DFT results

| crystal | symmetry | method | result |
|---|---|---|---|
| Ru2TiAl | P4/mmm | DFT-r2SCAN | EFG asymmetry parameter η at the Al site 0.00; magnitude of the Al quadrupole coupling constant 2.76 MHz; position of the highest-frequency peak in the aluminum NQR spectrum 0.827 MHz |
| YMg$_{2}$Al$_{2}$ | #139 | DFT-r2SCAN | average QTAIM charge of Y 1.57 e; average QTAIM charge of Mg 1.40 e |